gas-phase conversion of MoO₂Cl₂ to MoO₂(SiH₃)Cl via silylation by SiH₄ with release of HCl by ωB97X-D3(BJ) (remark: a species has a lower, rearranged form) → 298 K reaction entropy at 1 bar 19.2 J/(mol K), zero-point vibrational energy contribution to the heat of reaction -3.7 kJ/mol
MoCl₅ + Si₂H₆ → MoHCl₄ + SiH₃SiH₂Cl (gas-phase ligand exchange) by ωB97X-D3(BJ) → 298 K reaction entropy at 1 bar 29.1 J/(mol K), zero-point vibrational energy contribution to the heat of reaction 2.3 kJ/mol
InF₃ + HCl → InClF₂ + HF (gas-phase protonolysis) by ωB97X-D3(BJ) → 298 K reaction entropy at 1 bar 5.1 J/(mol K), zero-point vibrational energy contribution to the heat of reaction 5.0 kJ/mol
addition reaction MoO₂Cl₂ + NH₃ → Mo(NH₂O)(OH)Cl₂ in the gas phase by ωB97X-D3(BJ) → 298 K reaction entropy at 1 bar -127.4 J/(mol K), zero-point vibrational energy contribution to the heat of reaction 11.4 kJ/mol